compound	system	theory	remark	⁷¹Ga quadrupole coupling C_Q (eQV_zz/h) [MHz]
amorphous InGaO_x (In/Ga = 1/5)	Ga atom (bonded to 5 O; 3.99 Å from the defect) at an O vacancy (charge +2; the missing O was bonded to 1 In and 2 Ga; nearest metals Ga at 2.5 Å, In at 2.7 Å, In at 3.4 Å, Ga at 3.6 Å and Ga at 3.7 Å)	LAK on r2SCAN geometries	such values missed their lab check; a learned potential made the glass; includes a lasting rearrangement of the glass	7.8
amorphous GaZnO_x (Ga/Zn = 5/1)	Ga atom (bonded to 5 O; 3.19 Å from the defect) at an O vacancy with one H 2.4 Å away (charge -1; as H on metal; the missing O was bonded to 3 Ga; the metals nearest to the vacant site are Ga at 1.5 Å, Ga at 1.7 Å, Ga at 2.1 Å, Ga at 3.1 Å and Zn at 3.4 Å)	HSE06 on r2SCAN geometries	such values missed their lab check; a learned potential made the glass; metals trap two of the electrons	-14.9
melt-quenched amorphous InGaZnO4 (quench rate 3 K/ps)	Ga atom (bonded to 4 O at 1.81 to 1.88 Å) (the highest in coupling of 3 such), pristine, quenched model 6	LAK on r2SCAN geometries	such values missed their lab check; a learned potential made the glass	16.4
amorphous GaZnO_x (Ga/Zn = 2/1)	Ga atom (bonded to 4 O; 2.58 Å from the defect) at interstitial H (charge +1; as a hydroxyl; nearest metals Zn at 2.4 Å, Ga at 2.4 Å, Ga at 2.6 Å, Zn at 2.6 Å and Ga at 2.8 Å)	HSE06 on r2SCAN geometries	such values missed their lab check; a learned potential made the glass; includes a lasting rearrangement of the glass	20.5